DFT results

[HSE06 hybrid DFT] Rh₅Pt₂ (No. 139), neutral Rh vacancy (site 2 of 3), 35-atom cell, Rh-rich (remark: doubtful: it includes the strain energy of another functional's geometry): defect formation energy = 1.42 eV
[BEEF-vdW] Y₄InSe₃ (No. 139), neutral In vacancy, 32-atom cell, from the pure elements (remark: doubtful: it includes the strain energy of another functional's geometry): defect formation energy = 1.52 eV
[PET-MAD-S 1.6 (machine-learned potential)] MgPd₂Cu (No. 123), neutral B in an interstitial position, 32-atom cell, from the pure elements (remark: doubtful: it relaxed to a cell whose proportions differ from the given one's by over 8%): defect formation energy = -0.21 eV
[DFT (PBEsol)] PdCu₅Zn₆ (No. 65), neutral Zn vacancy (next to 6 Cu, 2 Pd and 4 Zn), 36-atom cell, from the pure elements: defect formation energy = 1.35 eV
[PET-OMAD-S (machine-learned potential)] Ga₈P₂As₃Sb₃ (No. 6), neutral antisite Ga on the P sublattice (site 1 of 2), 32-atom cell, from the pure elements: defect formation energy = 1.58 eV
[HSE06 hybrid DFT] Sr₂Pt₃PdSi₄ (No. 115), neutral antisite Pd on the Si sublattice (site 1 of 3), 30-atom cell, from the pure elements (remark: doubtful: it includes the strain energy of another functional's geometry): defect formation energy = 0.69 eV
[DFT (PBEsol)] CsRbAgSb (No. 11), neutral Rb vacancy, 32-atom cell, from the pure elements: defect formation energy = 1.54 eV
[GAM] In2Ga5P2As5 (Imm2), neutral P-on-In antisite (next to 4 As), 28-atom cell, from the pure elements (remark: doubtful: it includes the strain energy of another functional's geometry): defect formation energy = 1.65 eV
[PBEsol+D3(BJ)] Ga₄AlP₃As₂ (No. 8), neutral antisite Al on the As sublattice (next to 2 Al and 2 Ga), 30-atom cell, from the pure elements (remark: doubtful: it includes the strain energy of another functional's geometry): defect formation energy = 3.36 eV
[rev-vdW-DF2] NbW₃SSe₇ (No. 6), neutral W vacancy (site 3 of 3), 24-atom cell, from the pure elements (remark: doubtful: it includes the strain energy of another functional's geometry): defect formation energy = 4.17 eV
[SOGGA] NbMnRh6 (P4/mmm), neutral Rh vacancy (site 2 of 2), 32-atom cell, from the pure elements (remark: doubtful: it includes the strain energy of another functional's geometry): defect formation energy = 2.96 eV
[optB88-vdW] ordered Hf₀.₂₅Zr₀.₇₅Zn₂ (No. 156), neutral Zr vacancy (next to 3 Hf, 12 Zn and 1 Zr), 36-atom cell, from the pure elements (remark: doubtful: it includes the strain energy of another functional's geometry): defect formation energy = 1.54 eV
[DFT (PBEsol)] HfZrSbAs (No. 164), neutral antisite Hf on the Sb sublattice, 32-atom cell, from the pure elements: defect formation energy = 4.68 eV
[r2SCAN meta-GGA] Ti₄AuC₂As (No. 187), neutral antisite As on the Au sublattice, 32-atom cell, from the pure elements: defect formation energy = -0.72 eV
[DFT-LDA] Ge₁₁C (No. 5), neutral Ge self-interstitial, 24-atom cell, Ge-rich (remark: doubtful: it includes the strain energy of another functional's geometry): defect formation energy = 0.74 eV
[HSE06 hybrid DFT] CaBi₂O₆ (No. 162), neutral Bi vacancy, 27-atom cell, from the pure elements (remark: doubtful: it includes the strain energy of another functional's geometry): defect formation energy = 8.07 eV
[optB88-vdW] WMoSeTe3 (Pmm2), neutral W vacancy (next to 2 Se and 4 Te), 24-atom cell, from the pure elements (remark: doubtful: it includes the strain energy of another functional's geometry): defect formation energy = 2.85 eV
[r2SCAN meta-GGA] Ta₄AlSi (No. 124), neutral Si vacancy, 24-atom cell, from the pure elements: defect formation energy = 3.53 eV
[MS-PBEl] ZrTi₃Sb₂P₂ (No. 156), neutral antisite Sb on the P sublattice (next to 6 Ti), 32-atom cell, from the pure elements (remark: doubtful: it includes the strain energy of another functional's geometry): defect formation energy = 2.10 eV
[optPBE-vdW] Cs2Mn3Te4 (Ibam), neutral Cs vacancy, 36-atom cell, from the pure elements (remark: not the ground state; doubtful: it includes the strain energy of another functional's geometry): defect formation energy = 2.46 eV
[DFT (PBEsol)] TiW₃N₄ (No. 44), neutral W vacancy (site 1 of 2), 32-atom cell, from the pure elements: defect formation energy = -0.33 eV
[DFT (PBEsol)] CuGaSn3O8 (Cm), neutral Sn vacancy (site 1 of 2), 26-atom cell, from the pure elements (remark: doubtful: a reported test of magnetic order or of stability may not show what is said of it): defect formation energy = 5.36 eV
[DFT (PBEsol)] BiAsSe₃, neutral antisite As on the Se sublattice (next to 3 As and 3 Bi) in a sheet, 45-atom cell, from the pure elements: defect formation energy = 1.38 eV
[HSE06 hybrid DFT] ZrPd14Au (P4/mmm), neutral Zr-on-Pd antisite (site 5 of 5), 32-atom cell, from the pure elements (remark: doubtful: it includes the strain energy of another functional's geometry): defect formation energy = -3.86 eV
[r2SCAN+D3(BJ)] Bi3SbS2Te4 (P1), neutral Te vacancy (next to 1 Bi and 2 Sb), 30-atom cell, from the pure elements: defect formation energy = 1.47 eV
[MACE-MPA-0 (machine-learned potential)] Cd5Zn3S6Te2 (R3m), neutral S vacancy (site 5 of 6), 48-atom cell, from the pure elements: defect formation energy = 2.30 eV
[DFT (PBEsol)] Y₆VO₁₂ (No. 148), neutral Y vacancy, 38-atom cell, from the pure elements: defect formation energy = 13.12 eV
[r2SCAN meta-GGA] YTaGe (I4/mmm), neutral Ge-on-Ta antisite, 30-atom cell, from the pure elements: defect formation energy = 0.17 eV
[SevenNet-l3i5 (machine-learned potential)] Rb2Ti6O13 (C2/m), neutral O interstitial, 42-atom cell, from the pure elements: defect formation energy = 1.29 eV
[DFT (PBEsol)] GaS (Pnnm), neutral S vacancy, 64-atom cell, S-rich: defect formation energy = 2.58 eV
[HSE06 hybrid DFT] La₃Ir₇Cu₂ (No. 12), neutral Ir vacancy (7-fold site), 36-atom cell, from the pure elements (remark: doubtful: it includes the strain energy of another functional's geometry): defect formation energy = 1.65 eV
[PET-OMat-S+D3(BJ) (machine-learned potential)] K₂SrSnBr₆ (No. 146), neutral K self-interstitial, 30-atom cell, from the pure elements: defect formation energy = -0.89 eV